the reaction WOF4(g) + 5/2 Si2H6(g) → WSi2(s) + 2 SiF2(g) + SiO(g) + 15/2 H2(g) by rev-vdW-DF2 (remark: this method missed its lab check, putting depositions too far uphill) => electronic reaction energy -0.43 eV, reaction free energy with each gas at 1 bar (200 °C) -4.70 eV, reaction free energy with each gas at 1 bar (300 °C) -5.51 eV, reaction free energy with each gas at 1 bar (400 °C) -6.31 eV
single Cl atom inserted into amorphous Ti35Si22N43, in one cell, at the highest saddle of the easiest endless path, with nearby atoms Ti 2.28, Si 2.48, Ti 2.53, N 2.55, N 2.60, Ti 2.63, Ti 2.68 Å away, without zero-point energy by PBEsol on rescaled r2SCAN geometries (remark: not checked against measurements; for H in metallic glasses such barriers are mostly above the measured ones; a learned potential made the glass) => activation energy of permeation (per atom, from Cl2 gas) 1.69 eV
CH2* → CH* + H* on Ni(111) by RPBE//rev-vdW-DF2 (remark: not checked against measurements) => reaction energy (each species adsorbed separately) -0.33 eV
gaseous TaF5(CO), name: carbonylpentafluorotantalum by binary-encounter-Bethe (BEB) theory on Hartree-Fock orbitals with an ωB97M-V threshold (remark: not checked against measurements; its ionization threshold is unsure; Hartree-Fock's electronic state may differ from DFT's) => total electron-impact ionization cross section at 15 eV 0.0366 Å², total electron-impact ionization cross section at 20 eV 0.645 Å², total electron-impact ionization cross section at 30 eV 3.75 Å², total electron-impact ionization cross section at 50 eV 7.37 Å², total electron-impact ionization cross section at 70 eV 9.07 Å², total electron-impact ionization cross section at 100 eV 10.0 Å²
the gas-phase reaction BHEt2 → BHEt + Et by ωB97M-V//PBE0-D3(BJ) (remark: not checked against measurements) => bond dissociation enthalpy at 298 K 426.8 kJ/mol, Gibbs energy of reaction at 298 K and 1 bar 369 kJ/mol, Gibbs energy of reaction at 500 K and 1 bar 329 kJ/mol, Gibbs energy of reaction at 700 K and 1 bar 289 kJ/mol
4H-silicon carbide, C-vacancy pair (CSi–VSi), 4H polytype, charge -2, spin 1, on the hexagonal site of Si and the quasi-cubic site of Si, about C1 symmetry, nucleus: Si with 4 C at 1.87 to 1.91 Å, 1.89 Å from the atom with the most spin, mean of 2 alike by PBEsol on HSE06 geometries => net spin on the atom (in its Voronoi cell) 0.012 electrons
a 5-layer stack of GaS in AbbA BccB AbbA BccB AbbA stacking, sites lettered from the bottom, anions in capitals by HSE06 on r2SCAN+rVV10 geometries (remark: not checked against measurements) => calculated band gap 2.52 eV
a-InZnO (In:Zn = 1:1), Zn atom (bonded to 4 O; 3.54 Å from the defect) at an O vacancy (charge 0; the missing O was bonded to 2 In and 1 Zn; nearest metals In at 1.7 Å, Zn at 1.7 Å, In at 1.8 Å, Zn at 3.4 Å and Zn at 3.5 Å) by r2SCAN meta-GGA (remark: such values missed their lab check; a learned potential made the glass) => quadrupole coupling C_Q of ⁶⁷Zn 22.3 MHz, field-gradient asymmetry η 0.63
gas-phase reaction ZnH(NEt2) → ZnH(NHEt) + C2H4 by ωB97M(2)//PBE0-D3(BJ) (remark: not checked against measurements) => reaction enthalpy at 298 K 85.1 kJ/mol
rock salt AlN with Y on 25% of the cation sites, stress-free, one quasi-random Al36Y12N48 cell by r2SCAN meta-GGA (remark: not checked against measurements) => lattice constant a 4.348 Å
unmodified cobalt (0001), ordered monolayer of the phosphonic acid C4H11O3P (R-PO(OH)2 → RPO3* + H2, R = butyl), grafting density 3.81 molecules/nm², 1 per simulation cell by rev-vdW-DF2 (remark: this kind of calculation missed its lab check; such changes were mostly too negative) => change in work function on coating -0.87 eV
amorphous SiO2 surface with an OH density of 4.1 nm⁻², reaction O-H* + HfCl4 → O-HfCl3* + HCl at a full inhibitor layer of 2,2,6,6-tetramethyl-3,5-heptanedione (enol) (bound by Hthd + OH* → C11H19O2* + H2O; 1.4 per nm²), less one molecule per cell,, in-plane cell area 1.45 nm² by ωB97M-V//r2SCAN+rVV10 (remark: not checked against measurements; one patch of a glass that a learned potential made; the slab has a lower form) => transition-state energy (relative to the separated reactants) -0.98 eV, activation barrier (from the adsorbed state) 0.59 eV, shift of the transition-state energy by the inhibitor (inhibited less uninhibited surface, each at its best site) -0.26 eV, reaction energy (from the separated reactants to the adsorbed products) -1.12 eV, reaction energy (from the separated reactants to the separated products) -0.77 eV
unmodified ruthenium (0001), ordered monolayer of the phosphonic acid C4H11O3P (R-PO(OH)2 → RPO3H* + ½ H2, R = butyl) by rev-vdW-DF2 (remark: not checked against measurements; a small difference, which magnifies errors) => reaction energy per added molecule (on going from 3.17 to 3.97 per nm², negative if favourable) -2.3 eV, reaction energy per added molecule (on going from 3.97 to 4.54 per nm², negative if favourable) -2.7 eV
layered hexagonal (held flat) Al0.67Sc0.33N with La on 16.7% of the cation sites, clamped to the wurtzite phase's (0001) plane at 0% biaxial strain, one quasi-random Al24Sc16La8N48 cell by r2SCAN+rVV10 (remark: not checked against measurements) => energy relative to the wurtzite film 253.2 meV per formula unit
Si0.5Ge0.5(100)-2×1 with one Cl per dimer atom, post-replacement of 3.3 Cl/nm² with F, reaction Cl(surface) + HF(g) → F(surface) + HCl(g), 1.23 nm² slab cell by RPBE//r2SCAN+rVV10 (remark: r2SCAN+rVV10 missed its lab check on metals; one random arrangement of the alloy) => mean reaction energy (from zero up to this coverage) -0.24 eV, mean reaction energy (from 1.6 per nm² up to this coverage) -0.24 eV
a-GaZnO (Ga:Zn = 1:1), O atom (bonded to 2 Ga and 1 Zn; 3.15 Å from the defect) at an O vacancy holding one H (charge +1; as H on metal; the missing O was bonded to 2 Ga and 2 Zn; nearest metals Ga at 1.8 Å, Zn at 2.0 Å, Ga at 2.5 Å, Zn at 2.7 Å and Zn at 2.9 Å) by LAK on r2SCAN geometries (remark: such values missed their lab check; a learned potential made the glass) => quadrupole coupling C_Q of ¹⁷O 5.02 MHz
gaseous GeCl2(OtBu), name: (tert-butoxo)dichlorogermanium by ωB97M-V//ωB97X-D3(BJ) => Cl 3p share of the extra electron's orbital in the relaxed anion 38 %, Ge 4s share of the extra electron's orbital in the relaxed anion 28 %, Ge 4p share of the extra electron's orbital in the relaxed anion 24 %, O 2p share of the extra electron's orbital in the relaxed anion 4 %, root-mean-square radius of the extra electron's orbital in the relaxed anion 2.1 Å
SiCl2N(C(CH3)(NCH3))(CH3)_ad → SiClN(C(CH3)(NCH3))(CH3)_ad + Cl_ad on CoSi2(111) (Si termination) by rev-vdW-DF2 (remark: this method missed its lab check) => activation barrier from the adsorbed reactant 0.62 eV
wurtzite AlN with B on 8.33% of the cation sites, (0001) film at -1% biaxial strain, one quasi-random Al44B4N48 cell by r2SCAN meta-GGA (remark: not checked against measurements) => static permittivity perpendicular to c (at fixed strain) 7.97, static permittivity along c (at fixed strain) 9.54
otherwise hydrogen-passivated GaN(0001) with an in-plane strain of −3.0%, reaction NH2* + H* → NH3(g) (recombinative desorption) at two neighbouring top atoms (Ga-NH2 and Ga-H), θ_H = 0.75 ML, cell area 0.99 nm² by transition-state theory on HSE06-D3(BJ)//r2SCAN+rVV10 (remark: r2SCAN+rVV10 missed its lab check on barriers; the products lie above the transition state; the surface rearranged as it relaxed) => log10 of the rate constant of crossing the barrier in s⁻¹ (700 °C) 4.6, log10 of the rate constant of crossing the barrier in s⁻¹ (900 °C) 6.2, log10 of the rate constant of crossing the barrier in s⁻¹ (1100 °C) 7.3
clean surface of HfO2 in the amorphous phase, surface Hf atom (bonded to 5 O; 1.9 Å below the surface's top heavy atom; one of 3 alike) by r2SCAN on r2SCAN+rVV10 geometries (remark: one small patch, and a learned potential made the glass) => Bader charge of Hf (ground state) 2.57 e, Bader charge of Hf (with the core hole, counting its charge) 2.72 e, range of the initial-state Hf 4f7/2 shifts over the like atoms (highest less lowest) 0.56 eV
Y2Rh3Ge [R-3m], r²SCAN geometry by r2SCAN + Boltzmann transport with a constant mean free path (remark: not checked against measurements) => transverse orbital magnetoresistance Δρ/ρ (averaged over three axes, with field times mean free path at 100 T nm) 0.71 %, transverse orbital magnetoresistance Δρ/ρ (averaged over three axes, with field times mean free path at 1000 T nm) 25 %, longitudinal orbital magnetoresistance Δρ/ρ (averaged over three axes, with field times mean free path at 100 T nm) 0.44 %, longitudinal orbital magnetoresistance Δρ/ρ (averaged over three axes, with field times mean free path at 1000 T nm) 19 %
fluorinated m-ZrO2(-111) with 18.0 F/nm², reaction Zr* + 4 F* + 2 pyridine(g) → Zr vacancy + ZrF4(py)2(g) (py = pyridine) at a top Zr atom (originally bonded to already come out onto the surface, 6.4 Å from its site, and has 6 F), surface: rebuilt, cell area: 1.33 nm² by rev-vdW-DF2//r2SCAN+rVV10 (remark: not checked against measurements; the surface has many rebuilt forms, and lower ones may exist; the surface is metastable, as it has a lower form) => overall reaction energy per atom removed 0.10 eV
C54 titanium disilicide, vacancy-assisted diffusion of substitutional In on Ti sites, path: the lowest for long-range travel along one line by r2SCAN meta-GGA (remark: a rival form or path lies close; not checked against measurements) => lowest principal value of the saddle's elastic dipole less the ground state's orientation average (positive if it expands the crystal) 0.4 eV, middle principal value of the saddle's elastic dipole less the ground state's orientation average (positive if it expands the crystal) 9.3 eV, highest principal value of the saddle's elastic dipole less the ground state's orientation average (positive if it expands the crystal) 16.4 eV
gaseous TaCl4(SMe), name: tetrachloro(methanethiolato)tantalum by ωB97M-V without VV10//ωB97X-D3(BJ) (remark: not checked against measurements) => mean static electronic polarizability 20.4 Å³
H-covered AlN(000-1), reaction H(g) + H* → H2(g) (abstraction by a radical) at a surface N atom, H on three top atoms in four, 1.00 nm² cell by r2SCAN+rVV10 (remark: this method missed its lab check on barriers) => activation barrier (from the adsorbed state) 0.29 eV, transition-state energy (relative to the separated reactants) 0.22 eV, reverse barrier (from the adsorbed products) 0.22 eV, overall barrier (largest rise from any state to a later one, desorption included) 0.29 eV
scandium trialuminide (Al3Sc) [Pm-3m], Mg dopant on a Sc site (MgSc) by r2SCAN meta-GGA (remark: not checked against measurements) => solution energy (against bulk Mg and bulk Sc) 2.31 eV
aqueous conversion of [In(NH3)2(OH)(H2O)3]²⁺ (distorted octahedral, singlet) to [In(NH3)2(OH)(H2O)2]²⁺ (trigonal bipyramidal, singlet), mass-balanced with liquid-phase water by PBE0-D3(BJ)/SMD//B3LYP-D4 with no outer waters (remark: not checked against measurements) => standard Gibbs energy change at 25 °C 4.9 kJ/mol
bare Cu(111) slab, reaction [C4H9O3P]H* + Hf(MeCp)2Me(OMe) → [C4H9O3P]Hf(MeCp)2(OMe)* + CH4 (Hf(MeCp)2Me(OMe) = methoxo(methyl)bis(methylcyclopentadienyl)hafnium) at a full inhibitor layer of butylphosphonic acid (bound by BuPO3H2 → PC4H10O3* + ½ H2; 5.4 per nm²), in-plane cell area 1.48 nm² by r2SCAN+rVV10 (remark: not checked against measurements; from a constrained structure, not a true saddle) => transition-state energy (relative to the separated reactants) 4.55 eV, activation barrier (from the adsorbed state) 5.11 eV
gas-phase reaction of Sb(SH) with a free electron to produce Sb and the SH⁻ anion by ωB97M-V//ωB97X-D3(BJ) (remark: not checked against measurements) => thermochemical threshold energy at 0 K 0.12 eV
gaseous AlMe(OSiMe3), name: methyl(trimethylsiloxo)aluminium by B2GP-PLYP-D3(BJ)//ωB97X-D3(BJ) (remark: not checked against measurements) => vertical ionization energy 7.15 eV, adiabatic ionization energy (the cation is rearranged) 6.21 eV, vertical electron affinity 0.74 eV, adiabatic electron affinity 1.07 eV, anion vertical detachment energy 1.42 eV
Ge(100)-(2×1), with one H on each dimer atom, etch step (*Ge)GeF3 + HF(g) → *GeH + GeF4(g) (HF breaking the last Ge-Ge back bond; once the site has reacted with 2 HF), 1.28 nm² cell by r2SCAN+rVV10 (remark: may include the relief of strain in an etched pit) => change in the cell's outward dipole (after the step, with any gaseous product gone, from the surface before the step) 0.38 e Å